Relaxed structures from a DFT study of interstitial O near the interface of amorphous Hf0.5Zr0.5O2 on amorphous SiO2

They can include metastable forms and reference structures, such as a clean host or a free molecule. Learned potentials proposed many of the starting structures, and made any amorphous part.

A periodic cell (Hf20O151Si35Zr20, charge -1, net moment 1 μB), relaxed in r2SCAN:
226
Lattice="11 0 0 0 11 0 0 0 24.4819" pbc="T T T"
O 7.07 3.682 0.067
Hf 8.007 7.383 0.145
Si 8.021 2.355 0.18
Zr 3.268 10.762 0.27
O 0.777 8.653 0.53
O 1.163 3.306 0.573
O 7.045 1.239 0.9
Hf 4.298 7.591 0.945
O 9.331 2.787 1.066
Zr 10.568 4.679 1.179
O 6.221 8.027 1.233
O 8.658 5.781 1.343
Hf 10.766 10.255 1.313
O 1.522 0.261 1.366
O 9.02 8.716 1.463
Zr 7.318 10.134 1.531
O 3.94 0.897 1.891
O 3.479 9.308 1.877
O 9.109 0.202 2.053
Zr 2.206 2.176 2.118
O 4.16 3.347 2.437
O 0.512 5.997 2.367
O 3.315 6.739 2.477
Hf 5.655 1.963 2.661
O 7.385 2.979 2.912
O 5.867 10.874 2.909
Hf 7.754 4.979 3.027
O 0.2 9.14 3.043
O 0.25 1.753 3.086
Hf 9.289 1.977 3.174
O 9.741 4.195 3.22
Hf 1.601 7.647 3.341
O 1.739 3.735 3.413
O 5.83 5.496 3.39
O 7.608 9.295 3.409
Zr 3.676 10.513 3.537
Zr 3.819 5.017 3.605
Zr 9.356 8.344 3.632
O 2.584 1.144 4.012
O 8.216 6.67 4.081
Zr 0.249 5.091 4.424
O 8.284 0.703 4.479
O 2.74 8.833 4.491
O 5.422 1.777 4.625
O 10.908 7.169 4.639
O 2.143 6.075 4.668
Zr 6.702 10.301 4.921
Hf 1.136 2.142 5.071
O 7.44 4.46 5.249
O 4.705 10.276 5.193
O 9.937 2.527 5.294
O 3.84 3.987 5.351
O 6.179 8.333 5.419
Zr 6.549 6.377 5.475
O 0.263 0.329 5.599
O 4.515 6.379 5.586
O 9.282 9.023 5.575
O 1.216 4.014 5.859
O 10.002 5.34 6.113
Hf 4.189 8.444 6.16
Zr 9.241 0.538 6.281
Hf 4.472 2.315 6.309
Zr 8.741 3.769 6.564
Hf 2.735 5.293 6.627
O 2.455 1.793 6.679
Zr 9.87 7.33 6.667
O 7.368 10.782 6.796
O 7.851 6.772 7.043
O 2.966 9.895 7.004
Zr 1.045 10.199 7.034
O 0.634 8.231 7.264
O 4.938 0.721 7.461
O 8.454 1.955 7.469
O 3.155 7.134 7.512
O 5.922 3.067 7.569
O 1.152 5.623 7.925
O 5.066 8.905 7.916
O 10.145 10.528 7.862
O 3.374 3.853 8.043
O 0.084 2.963 8.125
Zr 6.747 1.073 8.406
O 8.711 4.514 8.435
O 5.605 5.949 8.435
O 1.595 0.258 8.712
Zr 1.879 2.314 8.739
O 9.766 6.875 8.849
Hf 3.814 10.596 8.772
Hf 1.698 7.395 8.967
Zr 10.702 4.649 9.131
Hf 7.753 6.294 9.111
Hf 5.128 4.12 9.207
Hf 4.791 7.661 9.456
O 3.094 8.874 9.569
O 8.231 0.158 9.651
O 3.586 1.532 9.736
O 6.875 7.982 9.665
O 5.721 10.758 9.692
O 0.476 8.835 9.912
Zr 10.261 10.586 9.868
O 6.252 2.492 10.107
O 3.25 6.36 10.136
O 6.732 4.967 10.347
O 0.71 6.07 10.341
O 1.221 3.589 10.433
O 0.051 1.092 10.847
Zr 7.172 9.712 10.757
O 9.503 3.833 10.864
O 4.005 3.931 10.969
O 9.227 9.253 11.019
Zr 10.41 7.544 11.083
O 8.64 6.527 11.206
O 5.117 8.647 11.328
Hf 7.564 3.465 11.407
Hf 4.377 1.92 11.557
Hf 2.365 5.225 11.575
Hf 10.827 2.682 11.936
O 4.161 0.008 11.998
O 1.029 7.085 12.431
O 7.271 10.802 12.39
O 8.745 2.039 12.498
Si 4.37 9.502 12.488
O 2.682 2.18 12.594
O 7.29 5.135 12.63
O 6.266 2.231 12.705
Si 8.178 6.598 12.852
O 7.249 7.955 12.88
O 0.793 4.356 12.996
Si 7.489 1.181 13.134
O 3.027 8.802 13.075
O 3.448 5.864 13.156
O 9.726 7.331 13.202
O 1.689 10.885 13.683
Si 1.872 1.475 13.818
O 0.354 2.014 13.778
Si 0.259 7.231 13.837
O 5.358 9.593 13.786
Si 6.399 8.448 14.197
Si 2.104 9.45 14.237
O 9.561 4.04 14.423
Si 0.17 4.423 14.528
Si 4.332 6 14.48
O 8.001 6.087 14.486
O 0.763 8.589 14.538
O 5.498 7.147 14.583
O 7.642 0.866 14.706
O 4.983 4.516 14.718
O 0.324 6.017 14.868
O 2.741 1.792 15.137
O 7.443 9.182 15.247
Si 8.432 4.782 15.343
O 2.94 9.582 15.603
Si 7.907 10.673 15.767
O 0.711 3.763 15.896
O 7.188 3.865 15.864
O 3.481 6.3 15.864
Si 5.566 3.855 16.073
O 9.453 10.799 16.279
O 4.966 2.369 16.361
Si 3.421 1.907 16.584
O 9.229 5.3 16.635
O 0.437 1.363 17.009
O 7.108 0.047 17.111
Si 3.371 9.951 17.094
Si 0.945 2.905 17.235
O 5.003 4.732 17.334
Si 4.139 6.114 17.336
O 4.941 9.728 17.298
O 3.221 0.526 17.386
Si 10.115 0.585 17.538
O 2.549 2.962 17.465
O 5.238 7.234 17.713
O 2.539 9.02 18.109
Si 6.2 10.227 18.137
Si 8.954 5.643 18.173
O 9.21 1.749 18.268
O 7.596 6.44 18.317
O 3 6.367 18.468
O 0.183 3.422 18.584
O 10.187 6.535 18.677
O 6.931 8.908 18.732
O 10.442 10.521 18.718
Si 6.418 7.379 18.794
O 8.738 4.269 18.982
Si 9.714 3.01 19.172
Si 2.636 7.804 19.17
O 5.928 0.192 19.403
O 1.218 7.644 19.869
Si 10.686 7.23 20.035
Si 9.882 10.184 20.205
O 5.96 6.96 20.293
O 3.722 8.263 20.298
O 9.857 8.581 20.377
O 8.386 10.742 20.401
Si 6.945 0.428 20.638
O 9.644 2.707 20.776
O 7.138 2.01 20.855
O 10.47 6.158 21.234
Si 4.751 7.454 21.262
O 10.855 10.894 21.29
Si 8.301 2.751 21.705
O 3.904 6.217 21.859
O 6.275 10.822 21.962
O 7.774 4.236 22.066
O 5.399 8.403 22.417
O 0.937 1.855 22.74
O 1.026 7.519 22.685
Si 0.381 0.313 22.752
O 5.199 4.185 22.821
Si 10.654 6.6 22.787
O 2.575 4.086 22.91
Si 3.869 5.093 23.04
O 8.5 1.985 23.136
Si 6.1 9.71 23.093
O 1.689 10.268 23.071
Si 6.705 4.602 23.243
O 9.424 7.485 23.282
O 6.812 6.145 23.615
Si 1.59 8.658 23.642
Si 1.913 2.801 23.655
O 10.803 5.364 23.818
O 7.469 9.369 23.9
O 10.382 10.976 23.944
O 3.17 8.576 23.977
O 3.033 1.801 24.261
O 5.19 10.336 24.284
O 3.939 5.88 24.444

A periodic cell (Hf20O151Si35Zr20), relaxed in r2SCAN:
226
Lattice="11 0 0 0 11 0 0 0 24.4819" pbc="T T T"
O 7.033 3.681 0.029
Si 8.015 2.375 0.139
Hf 7.986 7.38 0.124
Zr 3.238 10.757 0.266
O 0.753 8.642 0.506
O 1.137 3.311 0.571
O 7.054 1.248 0.877
Hf 4.282 7.59 0.942
O 9.31 2.81 1.051
Zr 10.559 4.699 1.157
O 6.203 8.023 1.234
O 8.64 5.783 1.336
Hf 10.753 10.24 1.285
O 1.503 0.261 1.376
O 9.015 8.706 1.454
Zr 7.316 10.132 1.52
O 3.92 0.894 1.89
O 3.428 9.294 1.892
O 9.11 0.202 2.043
Zr 2.195 2.183 2.105
O 4.166 3.348 2.437
O 0.497 6.011 2.377
O 3.329 6.729 2.499
Hf 5.655 1.955 2.62
O 7.375 2.984 2.913
O 5.858 10.859 2.888
Hf 7.76 4.979 3.018
O 0.2 9.129 3.027
O 0.245 1.774 3.089
Hf 9.277 1.978 3.15
O 9.735 4.198 3.218
Hf 1.618 7.657 3.341
O 1.747 3.747 3.413
O 5.839 5.489 3.44
O 7.61 9.285 3.404
Zr 3.666 10.513 3.533
Zr 3.817 5.003 3.62
Zr 9.358 8.334 3.608
O 2.597 1.16 4.034
O 8.226 6.659 4.087
Zr 0.238 5.1 4.415
O 8.28 0.699 4.464
O 2.727 8.839 4.524
O 5.428 1.742 4.59
O 2.139 6.074 4.678
O 10.912 7.178 4.656
Zr 6.698 10.296 4.898
Hf 1.116 2.148 5.055
O 4.699 10.268 5.193
O 9.924 2.526 5.301
O 7.456 4.457 5.295
O 3.817 3.964 5.379
O 6.183 8.327 5.432
Zr 6.545 6.364 5.466
O 0.257 0.327 5.582
O 4.516 6.369 5.607
O 9.291 9.027 5.564
O 1.191 4.012 5.861
O 10.007 5.355 6.139
Hf 4.431 2.232 6.245
Hf 4.2 8.441 6.18
Zr 9.239 0.543 6.259
Zr 8.766 3.78 6.588
Hf 2.705 5.29 6.621
Zr 9.902 7.362 6.642
O 2.406 1.766 6.701
O 7.366 10.78 6.779
Zr 1.067 10.232 7.031
O 7.88 6.801 7.062
O 2.977 9.87 7.058
O 0.643 8.259 7.288
O 4.912 0.674 7.457
O 8.432 1.961 7.455
O 5.816 3.028 7.525
O 3.179 7.108 7.537
O 1.129 5.644 7.938
O 5.088 8.873 7.948
O 10.16 10.55 7.855
O 3.289 3.875 8.087
O 0.055 2.995 8.154
Zr 6.729 1.065 8.357
O 8.651 4.497 8.519
O 5.684 5.866 8.465
O 1.593 0.247 8.755
Zr 1.844 2.307 8.75
Hf 3.821 10.588 8.822
O 9.779 6.87 8.909
Hf 1.717 7.397 8.969
Hf 7.796 6.332 9.069
Hf 5.025 4.083 9.163
Zr 10.699 4.671 9.18
Hf 4.814 7.626 9.479
O 8.238 0.181 9.648
O 3.122 8.843 9.603
O 3.606 1.582 9.711
O 6.909 7.976 9.699
O 5.734 10.79 9.707
O 0.505 8.841 9.943
Zr 10.266 10.599 9.859
O 6.301 2.567 9.997
O 3.283 6.32 10.144
O 0.747 6.094 10.378
O 1.213 3.603 10.47
O 6.54 5.152 10.528
O 0.016 1.115 10.849
Zr 7.184 9.738 10.754
O 9.528 3.858 10.906
O 3.976 3.905 10.992
O 9.23 9.229 10.983
Zr 10.468 7.576 11.118
Hf 7.581 3.372 11.322
O 8.704 6.46 11.345
O 5.131 8.633 11.321
Hf 4.316 1.916 11.579
Hf 2.389 5.217 11.6
O 4.061 10.967 11.876
Hf 10.853 2.697 11.975
O 6.661 5.011 11.993
Si 4.334 9.498 12.438
O 7.371 10.791 12.404
O 0.989 7.083 12.504
O 2.628 2.147 12.605
O 8.71 2.108 12.551
O 6.229 2.152 12.625
Si 8.301 6.825 12.883
O 7.267 8.063 12.862
Si 7.477 1.181 13.15
O 0.78 4.347 13.084
O 3.037 8.766 13.079
O 3.43 5.88 13.19
O 9.738 7.549 13.346
O 5.335 9.674 13.724
O 1.72 10.841 13.722
O 0.325 1.951 13.798
Si 1.846 1.434 13.851
Si 0.273 7.276 13.934
O 7.92 5.771 14.032
Si 6.367 8.533 14.164
Si 2.178 9.425 14.288
Si 4.369 6.03 14.48
O 5.537 7.185 14.5
Si 0.196 4.438 14.631
O 7.584 0.899 14.727
O 9.611 4.01 14.693
O 5.019 4.546 14.701
O 0.856 8.574 14.663
O 0.28 6.04 14.938
O 2.743 1.761 15.144
O 7.401 9.216 15.233
Si 8.365 4.853 15.296
O 3.073 9.549 15.613
O 7.192 3.877 15.846
Si 7.846 10.701 15.786
O 3.617 6.373 15.906
O 0.831 3.78 15.955
Si 5.576 3.837 16.047
O 5.013 2.332 16.259
O 9.389 10.791 16.295
O 8.807 5.841 16.497
Si 3.49 1.863 16.561
O 0.463 1.315 16.961
O 6.967 0.027 17.089
Si 3.403 9.896 17.138
Si 1.026 2.835 17.252
O 4.971 4.633 17.333
Si 4.331 6.13 17.35
O 3.381 0.48 17.363
Si 10.146 0.54 17.523
O 2.624 2.869 17.491
O 4.909 9.497 17.507
O 5.653 7.021 17.622
Si 8.99 5.729 18.099
O 2.442 9.061 18.124
Si 6.204 10.149 18.187
O 9.248 1.671 18.285
O 8.85 4.189 18.521
O 3.267 6.515 18.503
O 0.283 3.311 18.617
O 10.361 6.438 18.557
O 7.061 8.889 18.729
O 10.488 10.466 18.685
O 7.853 6.45 18.935
Si 6.562 7.361 18.907
Si 9.752 2.996 19.08
Si 2.67 7.867 19.197
O 5.944 0.112 19.453
O 1.283 7.514 19.869
Si 10.733 7.154 19.961
Si 9.915 10.13 20.169
O 5.844 7.053 20.317
O 9.918 8.521 20.289
O 3.656 8.41 20.38
O 8.422 10.693 20.406
Si 6.988 0.395 20.653
O 9.592 2.869 20.696
O 7.164 1.985 20.812
O 10.458 6.123 21.189
Si 4.669 7.54 21.306
O 10.87 10.861 21.265
Si 8.277 2.801 21.655
O 3.828 6.287 21.886
O 7.691 4.262 22.016
O 6.323 10.849 22.007
O 5.366 8.441 22.471
Si 0.369 0.308 22.729
O 0.915 1.854 22.726
Si 10.621 6.599 22.736
O 0.985 7.536 22.651
O 5.138 4.222 22.798
O 2.53 4.102 22.907
Si 3.811 5.127 23.034
O 8.52 2.047 23.092
Si 6.09 9.74 23.125
O 1.68 10.273 23.071
Si 6.649 4.616 23.219
O 9.375 7.468 23.229
Si 1.883 2.806 23.645
O 6.769 6.151 23.624
Si 1.569 8.654 23.62
O 10.781 5.385 23.802
O 7.46 9.378 23.925
O 10.366 10.974 23.922
O 3.147 8.579 23.977
O 2.998 1.807 24.27
O 5.18 10.36 24.321
O 3.891 5.885 24.455

A periodic cell (Hf20O151Si35Zr20), relaxed in r2SCAN:
226
Lattice="11 0 0 0 11 0 0 0 24.4819" pbc="T T T"
O 7.042 3.719 0.048
Hf 8.025 7.367 0.127
Si 7.991 2.397 0.175
Zr 3.288 10.775 0.23
O 1.19 3.288 0.533
O 0.751 8.709 0.47
O 7.025 1.288 0.927
Hf 4.313 7.607 0.907
O 9.304 2.816 1.069
Zr 10.609 4.662 1.152
O 6.234 7.994 1.202
O 1.583 0.275 1.272
Hf 10.788 10.327 1.276
O 9.058 8.745 1.375
O 8.685 5.88 1.491
Zr 7.28 10.12 1.478
O 3.976 0.895 1.874
O 3.396 9.268 1.909
O 9.064 0.177 1.981
Zr 2.226 2.141 2.069
O 0.622 5.944 2.301
O 4.206 3.37 2.481
O 3.426 6.72 2.484
Hf 5.676 1.96 2.703
O 5.851 10.82 2.931
O 0.219 1.579 2.981
O 7.388 3.026 2.974
O 0.233 9.136 2.96
Hf 9.27 1.931 3.105
O 9.811 4.161 3.221
Hf 7.875 4.999 3.195
Hf 1.674 7.669 3.274
O 7.55 9.133 3.289
O 1.647 3.588 3.412
Zr 9.361 8.278 3.407
Zr 3.721 10.482 3.529
O 5.953 5.506 3.613
Zr 3.961 5.044 3.657
O 2.563 1.056 3.944
O 8.355 6.657 4.331
O 8.214 0.625 4.364
Zr 0.36 5.045 4.362
O 10.952 7.162 4.478
O 2.744 8.793 4.545
O 5.367 1.72 4.645
O 2.201 6.018 4.624
Zr 6.713 10.12 4.86
Hf 1.132 2.037 4.995
O 10.008 2.381 5.197
O 4.713 10.197 5.239
O 3.875 3.896 5.339
O 9.261 9.108 5.321
O 7.627 4.42 5.422
O 6.176 8.187 5.473
O 0.318 0.201 5.644
O 4.503 6.296 5.649
Zr 6.544 6.232 5.702
O 1.261 3.915 5.848
Zr 9.245 0.38 6.093
O 10.169 5.343 6.081
Hf 4.154 8.397 6.186
Zr 9.83 7.355 6.308
Hf 4.462 2.217 6.363
O 2.44 1.657 6.627
Zr 9.046 3.66 6.608
Hf 2.749 5.191 6.602
O 7.331 10.663 6.725
O 8.039 6.763 7.129
O 8.42 1.844 7.212
O 0.483 8.074 7.214
Zr 0.933 10.113 7.179
O 2.878 9.784 7.337
O 3.039 7.095 7.376
O 4.906 0.587 7.564
O 5.949 2.912 7.618
O 9.887 10.336 7.776
O 3.462 3.703 7.937
O 5.117 8.737 7.958
O 0.026 3.021 8.088
O 1.262 5.487 8.075
O 5.822 5.782 8.225
Zr 6.8 0.984 8.265
O 8.799 4.25 8.547
Zr 1.861 2.266 8.55
O 1.011 0.413 8.719
Hf 1.687 7.386 8.873
Hf 7.799 6.037 9.045
Hf 4.04 10.376 9
Hf 5.142 3.984 9.254
Zr 10.837 4.62 9.308
O 9.806 6.509 9.312
Hf 4.952 7.417 9.438
O 3.391 1.328 9.555
O 3.58 5.761 9.622
O 6.085 10.482 9.631
O 8.445 1.107 9.73
O 3.196 8.527 9.661
O 0.453 8.896 9.707
Zr 10.179 10.766 9.77
O 6.968 7.635 9.879
O 5.967 2.221 10.118
O 6.889 4.617 10.265
O 1.37 3.523 10.4
O 1.086 6.215 10.583
Hf 7.969 2.893 10.665
O 9.115 9.294 10.776
O 3.965 3.719 11.031
O 9.818 3.692 10.988
O 3.982 6.265 10.968
Zr 10.419 7.637 11.004
Zr 7.093 9.432 11.056
O 10.913 0.903 11.163
O 5.163 8.499 11.339
O 3.852 10.669 11.354
Hf 4.183 1.746 11.459
Hf 2.49 5.044 11.703
Hf 0.246 2.614 11.98
O 8.897 6.63 11.95
Si 4.178 9.389 12.284
O 7.299 10.929 12.279
O 2.378 1.984 12.455
O 7.856 2.449 12.544
O 0.408 7.672 12.69
O 5.408 1.637 12.989
O 2.921 8.707 13.047
O 0.923 4.362 13.122
O 7.218 8.215 13.078
Si 6.962 1.235 13.164
O 3.268 5.81 13.377
Si 8.336 7.041 13.386
O 5.173 9.782 13.538
Si 1.848 1.44 13.929
O 0.309 1.888 13.861
O 2.002 10.865 14.034
O 7.647 5.843 14.22
Si 0.044 7.55 14.246
Si 6.115 8.674 14.24
O 9.436 7.761 14.348
Si 2.285 9.346 14.414
O 9.607 4.186 14.506
O 5.285 7.322 14.494
Si 0.205 4.565 14.614
Si 4.264 6.04 14.605
O 7.381 0.937 14.696
O 5.061 4.635 14.813
O 0.407 6.136 14.912
O 2.785 2.136 15.024
O 0.925 8.685 14.97
Si 8.331 4.827 15.291
O 7.012 9.379 15.394
O 3.341 9.264 15.634
Si 7.625 10.847 15.842
O 7.218 3.809 15.904
O 0.702 3.835 15.966
O 3.536 6.32 16.04
Si 5.604 3.878 16.141
O 9.183 10.884 16.32
O 4.968 2.403 16.371
Si 3.423 1.952 16.494
O 8.916 5.684 16.533
O 0.322 1.365 16.943
O 3.185 0.459 17.028
Si 3.385 9.876 17.123
O 6.81 0.262 17.169
Si 0.92 2.871 17.241
O 5.069 4.711 17.445
Si 4.337 6.169 17.442
Si 10.004 0.601 17.528
O 2.521 2.854 17.495
O 5.594 7.181 17.581
O 4.82 9.663 17.766
Si 8.986 5.735 18.135
O 2.386 9.073 18.106
O 9.155 1.744 18.333
Si 6.169 10.314 18.287
O 0.209 3.36 18.617
O 10.357 6.454 18.585
O 3.296 6.553 18.618
O 7.093 9.04 18.667
O 10.355 10.508 18.673
O 8.773 4.268 18.754
O 7.832 6.587 18.801
Si 6.564 7.518 18.828
Si 9.708 3.036 19.152
Si 2.649 7.925 19.227
O 5.927 0.192 19.605
O 1.26 7.578 19.896
Si 10.719 7.187 19.977
Si 9.875 10.156 20.185
O 5.865 7.215 20.252
O 9.888 8.546 20.303
O 3.616 8.492 20.416
O 8.397 10.714 20.533
Si 6.989 0.463 20.779
O 9.645 2.838 20.77
O 7.182 2.051 20.884
O 10.47 6.14 21.197
O 10.89 10.881 21.233
Si 4.681 7.61 21.269
Si 8.325 2.828 21.717
O 3.895 6.312 21.831
O 7.774 4.303 22.064
O 6.303 10.952 22.141
O 5.375 8.488 22.458
Si 0.414 0.331 22.688
O 0.986 1.869 22.672
Si 10.65 6.593 22.746
O 1.034 7.5 22.68
O 5.183 4.245 22.765
O 2.577 4.125 22.872
Si 3.856 5.157 22.984
O 1.713 10.282 23.012
O 8.52 2.05 23.145
Si 6.681 4.639 23.224
O 9.415 7.47 23.239
Si 6.121 9.74 23.158
Si 1.951 2.811 23.599
O 6.793 6.174 23.62
Si 1.585 8.681 23.599
O 10.765 5.36 23.802
O 10.422 0.037 23.901
O 7.51 9.359 23.899
O 3.167 8.622 23.965
O 3.081 1.812 24.205
O 3.919 5.921 24.403
O 5.268 10.278 24.447

A periodic cell (Hf20O151Si35Zr20, charge -1, net moment 1 μB), relaxed in r2SCAN:
226
Lattice="11 0 0 0 11 0 0 0 24.4819" pbc="T T T"
O 7.071 3.689 0.098
Hf 8.039 7.382 0.121
Si 8.003 2.343 0.2
Zr 3.281 10.769 0.258
O 1.203 3.29 0.546
O 0.779 8.678 0.496
O 7.02 1.236 0.921
Hf 4.319 7.61 0.93
O 9.338 2.772 1.048
Zr 10.605 4.663 1.157
O 6.25 8.012 1.228
O 1.543 0.279 1.32
O 8.702 5.764 1.282
Hf 10.778 10.282 1.282
O 9.032 8.721 1.439
Zr 7.3 10.121 1.519
O 3.951 0.896 1.876
O 3.45 9.298 1.885
O 9.108 0.199 2.029
Zr 2.228 2.18 2.103
O 0.531 6.008 2.328
O 4.171 3.345 2.431
O 3.338 6.739 2.453
Hf 5.662 1.962 2.663
O 7.4 2.968 2.896
O 5.854 10.867 2.917
Hf 7.78 4.966 2.952
O 0.225 9.17 3.002
O 0.265 1.745 3.051
Hf 9.3 1.965 3.152
O 9.757 4.192 3.182
O 5.848 5.494 3.338
Hf 1.633 7.68 3.304
O 1.746 3.742 3.381
O 7.614 9.31 3.389
Zr 3.69 10.514 3.537
Zr 3.824 5.027 3.598
Zr 9.372 8.369 3.573
O 2.596 1.148 3.997
O 8.231 6.684 3.967
Zr 0.268 5.116 4.371
O 8.289 0.707 4.467
O 2.751 8.841 4.494
O 5.434 1.784 4.63
O 2.147 6.086 4.636
O 10.931 7.211 4.587
Zr 6.707 10.311 4.919
Hf 1.138 2.147 5.044
O 7.454 4.472 5.184
O 4.705 10.295 5.206
O 9.954 2.52 5.256
O 3.825 3.984 5.34
Zr 6.541 6.387 5.337
O 6.172 8.348 5.38
O 4.515 6.383 5.517
O 9.282 9.05 5.529
O 0.26 0.338 5.573
O 1.201 4.018 5.828
O 9.999 5.375 5.998
Hf 4.205 8.444 6.162
Zr 9.235 0.544 6.279
Hf 4.462 2.314 6.303
Zr 8.775 3.784 6.474
Hf 2.706 5.289 6.615
Zr 9.896 7.367 6.572
O 2.437 1.78 6.665
O 7.371 10.794 6.794
O 7.852 6.787 6.895
O 2.987 9.894 7.02
Zr 1.073 10.253 7.021
O 0.643 8.285 7.244
O 8.441 1.987 7.435
O 4.947 0.738 7.474
O 3.141 7.134 7.469
O 5.903 3.084 7.561
O 1.118 5.646 7.895
O 5.087 8.883 7.923
O 10.173 10.565 7.862
O 3.344 3.857 8.029
O 0.087 3.004 8.164
O 8.76 4.575 8.304
Zr 6.747 1.124 8.421
O 5.558 5.98 8.377
O 1.61 0.274 8.72
Zr 1.875 2.348 8.735
O 9.765 7.05 8.711
Hf 3.818 10.608 8.782
Hf 7.671 6.277 8.897
Hf 1.705 7.407 8.926
Hf 5.13 4.121 9.205
Zr 10.644 4.685 9.194
Hf 4.808 7.658 9.477
O 8.246 0.139 9.636
O 3.117 8.871 9.577
O 3.585 1.551 9.734
O 6.914 7.927 9.728
O 5.729 10.758 9.68
Zr 10.262 10.561 9.871
O 0.501 8.831 9.959
O 6.219 2.492 10.123
O 3.274 6.353 10.138
O 6.758 4.935 10.202
O 0.757 6.112 10.302
O 1.215 3.603 10.476
O 9.08 6.142 10.489
O 9.487 3.633 10.748
Zr 7.166 9.729 10.73
O 0.068 1.016 10.896
O 4.001 3.942 10.981
O 9.209 9.187 11.034
Zr 10.432 7.544 11.087
O 5.161 8.645 11.356
Hf 4.394 1.934 11.549
Hf 7.594 3.603 11.454
Hf 2.366 5.211 11.563
Hf 10.814 2.631 11.943
O 4.157 0.006 11.965
O 1.013 7.038 12.449
O 7.272 10.826 12.367
O 8.743 2.069 12.537
Si 4.367 9.511 12.478
O 2.692 2.174 12.617
O 7.832 5.217 12.617
O 6.262 2.284 12.702
O 0.708 4.339 13.02
Si 7.471 1.215 13.119
O 7.286 7.856 13.121
O 3.024 8.793 13.053
O 3.416 5.807 13.209
O 9.703 7.16 13.219
Si 8.169 6.535 13.446
O 1.687 10.867 13.69
Si 1.869 1.463 13.827
O 0.346 1.99 13.8
O 5.34 9.624 13.788
Si 0.273 7.158 13.865
Si 2.094 9.425 14.222
Si 6.321 8.476 14.303
Si 4.288 5.972 14.54
O 0.742 8.557 14.51
O 9.522 4.028 14.551
Si 0.14 4.376 14.573
O 5.39 7.186 14.65
O 7.557 0.886 14.7
O 5.049 4.538 14.78
O 0.318 5.979 14.928
O 8.004 6.134 15.006
O 2.713 1.769 15.162
O 7.341 9.234 15.352
Si 8.453 4.68 15.59
O 2.927 9.527 15.594
Si 7.822 10.742 15.805
O 0.733 3.727 15.926
O 3.43 6.221 15.926
O 7.176 3.772 16.015
Si 5.551 3.82 16.145
O 9.37 10.867 16.302
O 4.927 2.34 16.383
Si 3.386 1.874 16.61
O 9.34 4.986 16.884
O 0.392 1.357 17.062
Si 3.357 9.909 17.085
O 7.029 0.134 17.152
Si 0.924 2.89 17.287
O 4.927 9.693 17.303
O 3.192 0.479 17.386
O 4.965 4.678 17.407
Si 4.117 6.066 17.389
O 2.529 2.914 17.518
Si 10.045 0.616 17.576
O 5.234 7.189 17.709
O 2.53 8.976 18.098
Si 6.181 10.209 18.145
O 9.174 1.799 18.322
Si 8.98 5.593 18.318
O 7.598 6.372 18.276
O 2.999 6.342 18.533
O 6.974 8.881 18.639
O 0.185 3.409 18.652
O 10.175 6.585 18.71
O 10.341 10.517 18.729
Si 6.446 7.357 18.751
Si 2.644 7.798 19.196
Si 9.728 3.005 19.277
O 8.784 4.311 19.269
O 5.891 0.101 19.461
O 1.228 7.677 19.902
Si 10.7 7.253 20.069
Si 9.846 10.183 20.237
O 6.008 6.993 20.272
O 3.749 8.274 20.296
O 9.858 8.585 20.435
O 8.34 10.697 20.484
Si 6.905 0.406 20.683
O 7.125 1.992 20.848
O 9.664 2.601 20.859
O 10.503 6.149 21.238
Si 4.79 7.46 21.244
O 10.86 10.911 21.269
Si 8.288 2.701 21.733
O 3.953 6.209 21.825
O 6.215 10.867 22.028
O 7.798 4.197 22.095
O 5.421 8.404 22.413
Si 0.404 0.328 22.724
O 0.975 1.863 22.706
O 1.074 7.501 22.682
O 5.22 4.18 22.828
Si 10.702 6.584 22.789
O 2.605 4.096 22.891
Si 3.898 5.103 23.022
O 1.704 10.273 23.035
Si 6.109 9.703 23.117
O 8.436 1.927 23.161
Si 6.724 4.594 23.256
O 9.476 7.473 23.285
Si 1.956 2.797 23.625
O 6.839 6.144 23.596
Si 1.608 8.67 23.619
O 10.855 5.338 23.799
O 10.402 0.006 23.917
O 7.502 9.363 23.876
O 3.187 8.601 23.964
O 3.083 1.791 24.207
O 3.961 5.909 24.415
O 5.232 10.266 24.369
